Calculated properties

Crystal & Symmetry & Method & Result \\
\hline
Ca$_{2}$Ag$_{3}$ & Cmce, No. 64 & r2SCAN & shear modulus G 17.6 GPa; Young's modulus 47.1 GPa; ν 0.34; volumetric mass density 5.47 g/cc; hydrostatic bulk modulus 48.6 GPa; universal anisotropic index 0.89 \\
BaV13O18 & P1 & r2SCAN+U & electron density-of-states effective mass 7.3 mₑ; conduction band effective density of states N$_{c}$ at 300 K 5e+20 cm^-3; energy of the next same-spin conduction band above the lowest conduction band 0.02 eV; energy separation to the opposite-spin conduction band minimum 0.06 eV; hole effective mass 15 mₑ; hole density-of-states effective mass 9.7 mₑ \\
Sr$_{2}$Ni$_{4}$GaGe$_{3}$ & P$\bar{4}$m2, No. 115 & r2SCAN & electronic DOS at the Fermi energy 0.62 per eV per atom \\
Y$_{4}$TiCo$_{5}$ & P4/mmm, No. 123 & r2SCAN & local magnetic moment on Ti -0.71 μ_B \\
Y$_{2}$Cu$_{2}$Ga$_{3}$ & Cmcm, No. 63 & r2SCAN & number of 4p electrons per gallium atom in filled states 2.5; centre of gravity of the occupied Ga 4p states with respect to the Fermi energy -2.31 eV \\
LaPt$_{5}$Ge$_{2}$ & Immm, No. 71 & r2SCAN & bare intraband plasma frequency ħω_p 3.55 eV; unscreened plasma energy (minimum over polarisation directions) 3.39 eV; lowest plasmon frequency 14.68 eV; solar energy absorption of an opaque layer 44 %; T$_{lum}$ (film thickness 10 nm) 24 %; spectral width of the hyperbolic regime 0.00 eV \\
SnOF2 & Pca21 & r2SCAN+rVV10 & main component V$_{zz}$ of the EFG tensor at Sn -15.1 ×10²¹ V/m²; asymmetry parameter of the electric field gradient at Sn 0.46; main component V$_{zz}$ of the EFG tensor at O -11.2 ×10²¹ V/m²; asymmetry parameter of the electric field gradient at O 0.18; absolute value of the nuclear quadrupole coupling constant of oxygen 6.92 MHz; highest nuclear quadrupole resonance frequency of oxygen 2.06 MHz \\
Ba$_{2}$Cu$_{3}$Si$_{5}$ & Ibam, No. 72 & r2SCAN & mean Ba Bader volume 23.5 Å^3; mean Cu Bader volume 15.7 Å^3; mean Si Bader volume 19.2 Å^3 \\
Fe2PtCl8 & C2/m & r2SCAN+U+rVV10 shifted to the HSE06 gap & n (E ∥ b, λ = 589 nm) 1.90; index of refraction at 589 nm along a principal axis tilted 27° from a 1.99; 589 nm refractive index for polarization 29° off the c-axis 2.22 \\
TiFeSn & Pnma & r2SCAN & stiffness matrix element C$_{11}$ 124 GPa; stiffness matrix element C$_{12}$ 58.7 GPa; stiffness matrix element C$_{13}$ 64.3 GPa; stiffness matrix element C$_{22}$ 211 GPa; stiffness matrix element C$_{23}$ 89.6 GPa; stiffness matrix element C$_{33}$ 208 GPa \\
C$_{14}$H$_{32}$Cl$_{8}$Fe$_{2}$N$_{4}$O$_{6}$ & P$\bar{1}$, No. 2 & r2SCAN+rVV10 & minimum H–O interatomic distance 0.97 angstrom; minimum N–H interatomic distance 1.03 angstrom; minimum H–C interatomic distance 1.09 angstrom; minimum C–O interatomic distance 1.25 angstrom; minimum Fe–O interatomic distance 2.12 angstrom; minimum Fe–Cl interatomic distance 2.29 angstrom \\
Ba$_{3}$CuTa$_{2}$O$_{9}$ & C2/m, No. 12 & r2SCAN+U & number of 2p electrons per oxygen atom in filled states 5.1; oxygen 2p band centre (filled states only, valence band top at zero) -2.04 eV \\
CrAl7 & Fm-3m & r2SCAN & imaginary dielectric function ε$_{2}$ (interband only) at 3 eV 19; imaginary dielectric function ε$_{2}$ (interband only) at 5 eV 5.5 \\
CaPt$_{4}$Al$_{6}$ & P$\bar{6}$m2, No. 187 & r2SCAN & minimum Pt–Al interatomic distance 2.52 angstrom; minimum Ca–Al interatomic distance 3.21 angstrom \\
Nb$_{4}$AlC$_{2}$ & Cmcm, No. 63 & r2SCAN & number of 4d electrons per niobium atom in filled states 4.1; centre of gravity of the occupied Nb 4d states with respect to the Fermi energy -2.97 eV; number of 3p electrons per aluminum atom in filled states 2.2; centre of gravity of the occupied Al 3p states with respect to the Fermi energy -2.79 eV; number of 2p electrons per carbon atom in filled states 3.2; centre of gravity of the occupied C 2p states with respect to the Fermi energy -4.28 eV \\
CsMnSbSe$_{3}$ & Cmc2$_{1}$, No. 36 & r2SCAN+rVV10 & net spin moment 0.00 μB/atom \\